compound & space group & functional & result \\
\hline
cubic CsNa$_{2}$As & Fm$\bar{3}$m, #225 & PBEsol & softest optical mode frequency at q = 0 (negative if unstable) 61.51 cm-1; refractive index difference n$_{e}$ − n$_{o}$ 0.000 \\
triclinic NiO$_{2}$F$_{2}$ & P$\bar{1}$, #2 & r²SCAN+rVV10 & unit cell dimension b 4.884 Å; lattice parameter c 5.289 Å; ρ$_{calc}$ 3.973 g cm⁻³; ⟨d$_{NN}$⟩ 1.602 Å; shortest F–X distance (X in the first shell) 1.818 Å; maximum first-shell bond length around fluorine 1.950 Å \\
triclinic LiSe$_{3}$S$_{5}$ & P1, #1 & HSE06+D3(BJ) & calculated band-gap energy 0.0 eV \\
hexagonal In$_{5}$C$_{3}$N & P6$_{3}$mc, #186 & PET-MAD-S 1.6 (machine-learned potential) & single-crystal elastic constant C44 52.39 GPa; polycrystalline Poisson's ratio ν (Hill average) 0.276; longitudinal sound speed in the polycrystalline material 5.100 km/s; v$_{t}$ (polycrystal) 2.838 km/s; θ$_{D}$ from the mean sound velocity 368.1 K \\